First-principles data

| crystal | symmetry | method | remark | energy relative to the composition-weighted average of Mg₂Zn₃Se₄Te and Mg₂Cd₃Se₄Te in their R3m forms [meV per atom] |
|---|---|---|---|---|
| monoclinic CdZn₂Mg₂Se₄Te | Cm | r²SCAN | doubtful: it includes the strain energy of another functional's geometry | 4.780 |
| Mg4ZnCd5Se8Te2 | Cm | HSE | doubtful: it includes the strain energy of another functional's geometry | 2.182 |